{"formula": "Mg3Be3Zn2S8", "sg": "C2/m", "case": "at 2 GPa", "xc": "MACE-MPA-0 (machine-learned potential)", "volume [Å³/atom]": 17}
{"formula": "orthorhombic Au1 Na3 V4", "sg": "Pmmn", "xc": "DFT (PBE)", "largest spin moment on one atom [μB]": 0.000}
{"formula": "cubic Cl1 F1 Sr1", "sg": "F-43m", "xc": "DFT (PBE)", "lowest optical phonon at the zone centre (negative if imaginary) [cm⁻¹]": 101.0}
{"formula": "tetragonal Co2 Fe3 Mn1", "sg": "P4/mmm", "case": "ε_biax = -3% in the (001) plane, all other strains zero", "xc": "DFT (PBE)", "density of states within about 0.2 eV of the Fermi level [states/eV per atom]": 0.983, "spin polarisation near the Fermi level [%]": -6.78, "largest spin moment on one atom [μB]": 2.662, "energy relative to the unstrained cell [meV/atom]": 28.39, "mean in-plane stress, positive in tension [GPa]": -13.98}
{"formula": "rhombohedral ordered In₀.₅Ga₀.₅S", "sg": "R3m", "case": "(0001) in-plane biaxial strain of -1%", "xc": "PBE+D3(BJ)", "computed smallest direct gap [eV]": 1.162}
{"formula": "PbZnI4", "sg": "P3m1", "case": "on the lattice of PbCdI4", "xc": "PBE+D3(BJ)", "hole mass (harmonic mean over directions) [m_e]": 0.811}
{"formula": "Fe3GaO6", "sg": "R3", "xc": "DFT-LDA", "net moment [μB/atom]": 0.5}
{"formula": "SnZn2Se3", "sg": "Immm", "xc": "DFT (PBEsol)", "density [g/cm³]": 6.482, "mean distance to the nearest neighbour [Å]": 2.658, "lattice constant a [Å]": 3.857, "lattice constant b [Å]": 5.595, "lattice constant c [Å]": 11.55, "mean distance from the Sn site to its 6 nearest neighbours [Å]": 2.837}
{"formula": "orthorhombic Ag2 Al4 Pd1 Zn1", "sg": "Amm2", "case": "(010) in-plane biaxial strain of +1.6%", "xc": "DFT (PBE)", "density of states within about 0.2 eV of the Fermi level [states/eV per atom]": 0.267}
{"formula": "monoclinic Bi1 La1 O6 Sc1 Ti1", "sg": "Pm", "case": "6 GPa", "xc": "MACE-MPA-0 (machine-learned potential)", "volume [Å³/atom]": 14}
{"formula": "orthorhombic Co2 Ni5", "sg": "Immm", "xc": "PET-OMat-S (machine-learned potential)", "shear modulus (Hill average) [GPa]": 96.26, "Young's modulus (Hill average) [GPa]": 247.3, "Poisson's ratio (Hill average)": 0.284, "longitudinal speed of sound in a polycrystal [km/s]": 5.939, "transverse speed of sound in a polycrystal [km/s]": 3.260, "elastic Debye temperature [K]": 489.9}
{"formula": "tetragonal Ba2 O6 Sn1 Zr1", "sg": "P4/mmm", "xc": "MACE-MPA-0 (machine-learned potential)", "energy of formation [eV/atom]": -2.9}